Simulation summary

crystal & space group & case & method & result & measured \\
\hline
olivine-type Lu$_2$ZnS$_4$ & - & - & r²SCAN & mass density 5.68 g/cm3; formation energy with respect to competing phases 12 meV atom⁻¹; cohesive energy 5.06 eV per atom & - \\
Hf$_{15}$NbO$_{32}$ & P1 & (102)-oriented surface & r²SCAN & surface energy σ 1.45 J/m² & - \\
alpha-ThSi2-type lanthanum disilicide & - & NM calculation & r²SCAN & calculated band gap 0.00 eV & LaSi2 (tetragonal, I41/amd): band gap 0 eV (a metal, no gap) \\
ScV$_3$O$_9$ & C2/c & - & r²SCAN & mean atomic volume 16.4 Å³ per atom & - \\
Bi3RuO7 & C2221 & - & HSE06 & calculated minimum vertical gap between the valence and conduction bands 1.10 eV & - \\
La$_5$CuBi$_3$ & P6$_3$/mcm & - & r²SCAN & ΔH$_f$ -0.89 eV per atom & - \\
CaPbTe$_2$ & R-3m & (10-11)-oriented surface & r2SCAN+rVV10 & surface energy σ 0.53 J/m² & - \\
Nb$_5$S$_4$ & I4/m & - & r2SCAN+D4 & elongation of the Wulff shape 1.29; Wulff shape flatness 1; area fraction of the dominant facet family in the Wulff shape 42 %; average surface energy γ$_{avg}$ of the Wulff particle 1.24 J/m²; E$_f$ of a 5 nm nanoparticle -0.877 eV per atom; ECS sphericity 0.92 & - \\